Within DFT (r2SCAN), Ca3FeN3 (P63/m) (at 600 K) is found to have a median phonon mean free path for heat conduction of 17 nm, a median group speed of heat-conducting phonon modes of 3.7 km s⁻¹ and a median relaxation time of heat-carrying phonons of 3.6 ps.

Within DFT (r2SCAN), Ga1 O4 Pd1 Zn1 (C2/m) (at a temperature of 600 K) is found to have a median phonon mean free path for heat conduction of 21 nm, a median group speed of heat-conducting phonon modes of 3.2 km s⁻¹ and a median relaxation time of heat-carrying phonons of 5.6 ps.